Q: What does r²SCAN+rVV10 give for a surface Ru atom (bonded to 2 H and 9 Ru, and to O of the adsorbate; level with the adsorbate-free surface's top heavy atom; one of 3 alike) beside reacted butanal (turned into C4H9O (with H from the slab, on Ru)) on Ru(0001), with a full layer of H in fcc hollows (coverage 0.99 per nm²) (remark: other products may be lower)?
A: The shortest bond length Ru-H is 1.87 Å, the longest bond length Ru-H is 1.88 Å, the shortest bond length Ru-Ru is 2.61 Å, the longest bond length Ru-Ru is 2.75 Å and the bond length Ru-O (to the adsorbate) is 2.14 Å.